Compound	Space group	Functional	4d orbital population per Y atom (occupied states)	Yttrium 4d band centre (filled states only, Fermi level at zero) [eV]	2p orbital population per C atom (occupied states)	Carbon 2p band centre (filled states only, Fermi level at zero) [eV]	4p orbital population per Se atom (occupied states)	Selenium 4p band centre (filled states only, Fermi level at zero) [eV]
monoclinic Y4CSe	C2/c, no. 15	r²SCAN	2.0	-1.91	3.4	-2.33	4.6	-4.77